## ordered In0.5Al0.5Se (Pmn21, No. 31)
PBEsol results
average electron effective mass: 0.21 m₀

## AlAuTi (P63/mmc, No. 194)
MGGAC results
electronic density of states near the Fermi level (within about 0.2 eV): 0.884 states/eV per atom

## CoIrAcO6 (P312, No. 149), F_i^0, supercell of 27 atoms
PBEsol results
spin polarisation in the vicinity of the Fermi level: 0.74 %
net magnetic moment of the simulation cell (spin only): 2.101 Bohr magnetons
maximum local spin moment: 0.371 Bohr magnetons

## SrNiAs2 (Cmcm)
r²SCAN-L results
remark: doubtful
electronic density of states near the Fermi level (within about 0.2 eV): 0.343 states/eV per atom

## AlPd6Mo (P4/mmm, No. 123), Pb_Mo, site fraction 1/4
r2SCAN results
substitution energy: -1.05 eV

## VMgO3 (Cmcm, No. 63)
HSEsol results
calculated ε(lowest unoccupied) − ε(highest occupied): 3.917 eV
maximum local spin moment: 0.776 Bohr magnetons

## CuCaSb (P63/mmc, No. 194), H_i^0, supercell of 24 atoms
optB88-vdW results
remark: doubtful: the average over energy may be far from the value at the Fermi level itself, and can even change the other way
electronic density of states near the Fermi level (within about 0.4 eV): 0.177 states/eV per atom

## Au4In2Sb (P21/m), neutral In-on-Au antisite (10-fold site), 28-atom cell, from the pure elements
HSE06 results
remark: doubtful: it includes the strain energy of another functional's geometry
formation energy: -0.01 eV

## TlIn4I5 (Immm), (100) surface, 4.8 Å film
HSE03 results
conduction band minimum below the vacuum level: 2.41 eV

## CaCuIn2 (Cmcm)
MACE-MPA-0 (machine-learned potential) results
heat of formation: -0.33 eV/atom

## NbCuO3 (P21/c, No. 14)
r2SCAN results
average electron effective mass: 1.25 m₀

## SnCsSb (P63mc, No. 186), (11-20)-oriented surface, 4.5 Å thin film
WC results
remark: doubtful: it includes the strain energy of another functional's geometry
surface energy γ: 0.31 J m⁻²